Relaxed structures from a DFT study of Cl substituting for Cu at the coincidence interface of Al-terminated θ-CuAl2(001) with N-terminated WC-type TaN(0001)

They can include metastable forms and reference structures, such as a clean host or a free molecule. Learned potentials proposed many of the starting structures, and made any amorphous part.

A slab (Al70Cu35N60Ta45), relaxed in r2SCAN with the first 48 atoms held:
210
Lattice="6.0007 6.0007 0 -12.0015 6.0007 0 0 0 35.67" pbc="T T F"
Ta 0.441 1.294 13.439
Ta 2.414 3.296 13.401
Ta -6.003 5.741 13.444
Ta -8.792 6.501 13.379
Ta -3.972 7.672 13.428
Ta -4.737 10.483 13.443
Ta -2.379 2.1 13.466
Ta -5.167 2.895 13.484
Ta -0.363 4.107 13.478
Ta -3.17 4.881 13.535
Ta 4.445 5.267 13.467
Ta 1.62 6.073 13.479
Ta -1.151 6.881 13.515
Ta -6.811 8.509 13.485
Ta -2.006 9.705 13.464
N 0.851 2.896 14.829
N -1.916 3.66 14.823
N -4.884 4.519 14.79
N -7.643 5.353 14.808
N 0.045 5.705 14.819
N -10.351 6.089 14.806
N -2.757 6.54 14.824
N -5.588 7.357 14.766
N 2.057 7.645 14.844
N -8.462 8.091 14.787
N -3.585 9.213 14.848
N -1.157 0.886 14.882
N 2.834 4.846 14.869
N -6.291 10.122 14.871
N -0.752 8.518 15.038
Al -6.489 4.3 15.822
Al -5.239 8.851 15.843
Al -0.708 2.571 15.868
Al 3.184 6.413 15.864
Al -8.789 6.513 15.942
Al -2.411 8.03 15.896
Al -5.866 11.696 15.854
Al 2.431 3.262 15.98
Cu -4.394 6.072 15.993
Al 0.871 7.958 16.275
Cu -2.256 4.601 16.615
Al 0.235 5.35 16.665
Al -6.303 6.619 17.544
Al -4.516 4.263 17.617
Cu -1.063 0.654 17.703
Cu -2.762 2.56 17.84
Cu -3.429 9.233 17.809
Cu -8.434 8.206 17.868
N -1.25 0.968 6.514
N 0.751 2.969 6.51
N -2.046 3.766 6.535
N -4.841 4.563 6.535
N 2.753 4.971 6.513
N -7.643 5.362 6.508
N -0.045 5.766 6.534
N -10.449 6.167 6.498
N -2.842 6.562 6.536
N -5.645 7.365 6.512
N 1.955 7.767 6.533
N -8.447 8.169 6.498
N -0.841 8.562 6.533
N -3.644 9.365 6.512
N -6.45 10.17 6.506
Ta 0.403 1.316 7.564
Ta -2.394 2.114 7.592
Ta -5.192 2.912 7.6
Ta 2.405 3.318 7.561
Ta -0.393 4.114 7.589
Ta -3.191 4.912 7.605
Ta 4.405 5.317 7.573
Ta -5.994 5.714 7.578
Ta 1.607 6.115 7.59
Ta -8.796 6.516 7.553
Ta -1.191 6.912 7.602
Ta -3.994 7.715 7.579
Ta -6.795 8.516 7.566
Ta -1.993 9.713 7.578
Ta -4.796 10.516 7.564
N -1.177 0.893 9.141
N 0.822 2.896 9.135
N 2.827 4.899 9.139
N -7.568 5.285 9.136
N -10.377 6.09 9.124
N -5.57 7.291 9.14
N -8.372 8.095 9.124
N -3.567 9.287 9.14
N -6.373 10.092 9.133
N -1.975 3.694 9.162
N -4.768 4.488 9.163
N 0.027 5.695 9.161
N -2.766 6.486 9.165
N 2.027 7.694 9.161
N -0.768 8.487 9.162
Ta 0.423 1.292 10.541
Ta 2.426 3.295 10.534
Ta -8.775 6.49 10.524
Ta -6.774 8.494 10.546
Ta -4.773 10.489 10.542
Ta -2.374 2.093 10.57
Ta -5.172 2.892 10.581
Ta -0.375 4.093 10.568
Ta -3.172 4.889 10.588
Ta 4.429 5.293 10.554
Ta -5.972 5.692 10.555
Ta 1.628 6.094 10.569
Ta -1.17 6.891 10.585
Ta -3.97 7.686 10.554
Ta -1.968 9.687 10.557
N -1.175 0.89 11.993
N 0.82 2.891 11.978
N -1.98 3.698 12.025
N -4.779 4.498 12.026
N 2.835 4.899 11.991
N -7.58 5.294 11.98
N 0.025 5.701 12.018
N -10.387 6.095 11.968
N -2.764 6.479 12.026
N -5.591 7.309 11.982
N 2.022 7.699 12.018
N -8.379 8.102 11.964
N -0.774 8.499 12.023
N -3.571 9.291 11.986
N -6.373 10.095 11.997
Cu -10.684 7.269 17.719
Cu 2.174 6.402 18.098
Cu -0.389 3.385 18.163
Cu -6.941 3.866 18.217
Cu -3.783 6.682 18.24
Cu -6.059 9.095 18.197
Al -8.8 5.526 18.505
Al 3.871 4.613 18.899
Al -2.325 4.748 19.217
Al -1.677 7.638 19.211
Al -5.505 11.437 19.346
Al 0.306 5.641 19.527
Al 1.734 2.941 19.582
Al -4.386 2.547 19.742
Al -1.512 1.47 19.808
Al -5.563 5.422 19.813
Al -7.293 7.433 19.896
Al -4.351 8.59 19.922
Cu -0.534 3.561 20.623
Cu 2.422 6.375 20.629
Cu -9.578 6.618 20.552
Cu -6.53 3.334 20.683
Cu -3.493 6.403 20.718
Cu -6.489 9.548 20.706
Al 0.418 1.458 21.819
Al -7.595 5.419 21.791
Al 4.458 5.483 21.822
Al 1.492 4.441 21.92
Al -1.513 5.509 21.917
Al -2.544 8.454 21.948
Al -4.442 10.458 21.894
Al -2.644 2.538 21.955
Al -4.476 4.36 22.006
Al -5.603 7.364 22.028
Al 0.401 7.376 21.982
Al -8.625 8.586 21.967
Cu -0.561 3.476 23.024
Cu -6.557 3.428 23.138
Cu -9.572 6.458 23.105
Cu 2.456 6.46 23.144
Cu -3.517 6.439 23.154
Cu -6.518 9.469 23.196
Al -5.769 11.665 23.97
Al -1.608 1.591 24.185
Al -8.57 4.375 24.209
Al -5.618 5.479 24.185
Al 0.437 5.452 24.152
Al -7.571 7.435 24.182
Al 1.435 2.51 24.269
Al 3.375 4.378 24.252
Al -4.444 8.466 24.281
Al -4.552 2.49 24.355
Al -2.542 4.457 24.375
Al -1.516 7.43 24.384
Cu -0.533 3.487 25.505
Cu -6.659 3.54 25.622
Al -9.703 6.266 25.641
Cu -3.588 6.499 25.624
Al -6.397 9.641 25.759
Al 2.547 6.428 25.862
Cu 1.695 4.242 26.267
Al -0.674 0.464 26.38
Cu -2.677 2.699 26.393
Al -6.208 6.808 26.374
Cu -8.501 8.422 26.404
Al -4.538 4.404 26.502
Al -0.712 5.799 26.454
Cu 1.092 1.985 26.816
Cu 0.855 7.916 26.804
Cu -4.45 8.565 26.899
Cu -1.982 7.867 27.035
Al -8.58 4.297 27.087
Al 3.863 4.649 27.683
Al -0.662 3.492 28.009
Al -5.193 10.604 28.069
Al -3.731 6.417 28.175
Al -9.081 6.642 28.282
Al -6.392 3.299 28.444
Al 1.394 5.554 28.469
Al -6.809 8.434 28.473
Al -2.454 1.276 28.596
Al -3.453 3.757 28.832
Al 2.046 3.051 28.879
Al -6.516 5.835 28.854
Al 0.192 1.006 28.99
Al -0.986 6.618 28.994
Cu 1.239 7.762 29.382
